Simulation summary

Calculations on CH2C(O)CHC(CH2)O on the (321) surface of molybdenum with RPBE//rev-vdW-DF2 (remark: the same calculation in rev-vdW-DF2 missed its lab check) yield a formation energy relative to CH4(g), H2O(g) and H2(g) of 5.09 eV.

With DFT-r2SCAN, we obtain for Cl on O's site in amorphous In-Ga-Zn oxide (In:Ga:Zn = 3:2:1) (mean over sites, Fermi level at the conduction band minimum, against ½Cl2 and ½O2) (remark: a learned potential made the glass; not checked against measurements; some of its traps are shallow in r2SCAN, and may ionise in a larger cell) an E_form, charge state -1 of 3.74 eV.

Calculations on AlH adsorbed on Ru(0001) with optB88-vdW//rev-vdW-DF2 (remark: the same calculation in rev-vdW-DF2 missed its lab check) yield a formation energy using bulk aluminum and the gas-phase H2 molecule as references of -1.26 eV.

Calculations on CNH adsorbed on Ni(111) with RPBE//rev-vdW-DF2 (remark: the same calculation in rev-vdW-DF2 missed its lab check) yield a formation energy relative to CH4(g), NH3(g) and H2(g) of 2.20 eV.

With DFT-r2SCAN, we obtain for an O vacancy near the interface of HfO2/SiO2 on the (110) surface of Si (1.0 Å into the amorphous SiO2 from interface 2, the first interface of SiO2 with HfO2, at a site bonded to 2 Hf + 1 Si, Fermi level at the VBM of Si, against O2 molecules) (remark: one site in one model; includes a wider rearrangement of the stack; not checked against measurements) an E_form(q = +2) of 6.12 eV.

With HSE06 (relaxed in HSE06), we obtain for interstitial Cl in amorphous In-Ga-Zn oxide (In:Ga:Zn = 4:1:1) (mean over sites, Fermi level at the conduction band minimum, against ½Cl2) (remark: a learned potential made the glass; not checked against measurements) an E_form, charge state -1 of -0.43 eV.

Calculations on Cl on O's site in amorphous Ga-Zn oxide (Ga:Zn = 1:1) (at an O site originally bonded to Ga at 1.83 Å, Ga at 1.88 Å, Zn at 1.99 Å, Fermi level at the conduction band minimum, against ½Cl2 and ½O2) with DD-PBE0 (remark: a learned potential made the glass; not checked against measurements; one site in one model) yield an E_form, charge state -1 of 2.29 eV.

With DFT-HSE06, we obtain for Cl on O's site in amorphous In-Ga-Zn oxide (In:Ga:Zn = 1:3:6) (at an O site originally bonded to Ga at 1.82 Å, Zn at 1.87 Å, Zn at 1.94 Å, Fermi level at the conduction band minimum, against ½Cl2 and ½O2) (remark: a learned potential made the glass; not checked against measurements; one site in one model; the ion has left its site, so it's more like an interstitial near a neutral vacancy) an E_form, charge state -1 of 2.34 eV.

Calculations on Rh(CH3C(O)CHC(CH2)O)(acac) adsorbed on Rh(211) (acac: acetylacetonate) with r2SCAN+rVV10//rev-vdW-DF2 (remark: the same calculation in rev-vdW-DF2 missed its lab check; the slab's lower magnetic state isn't used) yield a reaction energy to form it from solid rhodium and gaseous CH4, H2O and H2 of 8.80 eV.

Calculations on Ru(CH3C(O)CC(CH3)O)(acac)(CO)2 adsorbed on Ru/Si-terminated CsCl-type RuSi(110) (acac: acetylacetonate) with r2SCAN+rVV10//rev-vdW-DF2 (remark: the same calculation in rev-vdW-DF2 missed its lab check) yield a reaction energy to form it from solid ruthenium and gaseous CH4, H2O and H2 of 14.51 eV.

With r2SCAN+rVV10//rev-vdW-DF2, we obtain for c-CH(SiH2)CHCHCHCH on CoSi2(110) with mixed Co/Si termination (remark: the same calculation in rev-vdW-DF2 missed its lab check) a formation energy relative to SiH4(g), CH4(g) and H2(g) of 4.62 eV.

Calculations on the molecular O2 interstitial defect in low-density a-InGaZnO4 (5.24 g/cc) (void-adjacent site where it sits as triplet O2 in charge state 0, neither O bonded to a metal, EF at the CBM, relative to O2 gas) with DFT-r2SCAN (remark: a learned potential made the glass; not checked against measurements, and a related check on crystals missed; without dispersion; one site in one model; in a larger cell the conduction band may take its electrons; includes a lasting rearrangement of the glass) yield an E_form, charge state -2 of -0.19 eV.

With r2SCAN+rVV10//rev-vdW-DF2, we obtain for Ni(CH3C(CH2)CH3)(tmeda)Cl adsorbed on Al/Ni-terminated NiAl(110) (tmeda: tetramethylethylenediamine) (remark: the same calculation in rev-vdW-DF2 missed its lab check) a formation energy referenced to solid Ni and gas-phase CH4, NH3, HCl and H2 of 8.03 eV.

Calculations on HCO on the (110) surface of tungsten with RPBE//rev-vdW-DF2 (remark: the same calculation in rev-vdW-DF2 missed its lab check) yield a formation energy relative to CH4(g), H2O(g) and H2(g) of 0.75 eV.

Calculations on cyclic C(CH3)N(CH3)SiHN(CH3) adsorbed on the Co(0001) surface with rev-vdW-DF2 (remark: this method missed its lab check) yield an E_f (vs. CH4(g), NH3(g), SiH4(g), H2(g)) of 2.21 eV.

With DFT-HSE06, we obtain for near-interface O vacancy in SiO2/Si(001) (d = 0.6 Å into a-SiO2 from interface 2, 2 Si nearest neighbors, EF − EV(Si) = 0, O2-molecule chemical potential) (remark: one site in one model; not checked against measurements) an E_form(q = +2) of 7.41 eV, an E_form(q = +1) of 7.17 eV and an E_form(q = 0) of 5.57 eV.

Calculations on NH2 adsorbed on Si-terminated tetragonal MoSi2(112) precovered with 9.7 N per nm² (1.24 nm² cell) with optB88-vdW//rev-vdW-DF2 (remark: the same calculation in rev-vdW-DF2 missed its lab check on clean surfaces; the surface itself rearranges; the layer has a lower arrangement that the search missed; may include a further rebuilding of the surface) yield a ΔEf [NH3(g)/H2(g) reference] of -1.62 eV and a ΔE_ads relative to the clean surface (positive = weaker adsorption) of -0.57 eV.

Calculations on interstitial H near the interface of SiO2 on the polar faces of 4H-SiC (model 3) (5.0 Å into the 4H-SiC from interface 1, the Si face, (0001), of 4H-SiC against SiO2, bonded to 1 C + 1 Si at charge +1, bonded to 4 Si at charge -1, Fermi level at the VBM of 4H-SiC, against H2 molecules) with HISS (remark: one site in one model; its depth differs with its charge; not checked against measurements) yield an E_form(q = -1) of 4.63 eV.

With DFT-r2SCAN, we obtain for oxygen vacancy (V_O) close to the interface between amorphous HfO2 and amorphous In2O3 (a-HfO2 side, 0.7 Å from interface 2, local coordination 2 Hf + 2 In, Fermi level at the valence band maximum of a-In2O3, O2 molecule reference) (remark: one site in one model; a nearby site is lower; a lower state of another sort isn't counted; not converged with the cell's size; a lower structure may be missing; not checked against measurements) an E_form(q = +2) of 0.02 eV.

With r2SCAN+rVV10//rev-vdW-DF2, we obtain for CH3CHCHCH2 on the (111) surface of iridium (remark: the same calculation in rev-vdW-DF2 missed its lab check) a ΔEf [CH4(g)/H2(g) reference] of 2.19 eV.

With optB88-vdW//rev-vdW-DF2, we obtain for the RhF adsorbate on the Al/Rh-terminated RhAl(110) facet (remark: the same calculation in rev-vdW-DF2 missed its lab check) a ΔEf (vs. Rh(s), HF(g), H2(g)) of 0.60 eV.

Calculations on H interstitial in amorphous In-Ga-Zn-O (In:Ga:Zn = 4:2:3) (site mean, EF set to the CBM, μ = ½E(H2)) with DFT-r2SCAN (remark: a learned potential made the glass; not checked against measurements; some of its traps are shallow in r2SCAN, and may ionise in a larger cell) yield an E_form, charge state -1 of 0.94 eV.

With RPBE//rev-vdW-DF2, we obtain for CH3C(N)NC(CH2)O on the (111) surface of copper (remark: the same calculation in rev-vdW-DF2 missed its lab check) an E_f (vs. CH4(g), H2O(g), NH3(g), H2(g)) of 8.26 eV.

Calculations on a SiFI2 surface species on C54-TiSi2(131) with Si and Ti in the outermost layer (axis lengths a < b < c) with r2SCAN+rVV10//rev-vdW-DF2 (remark: the same calculation in rev-vdW-DF2 missed its lab check) yield an E_f (vs. HF(g), SiH4(g), HI(g), H2(g)) of -5.19 eV.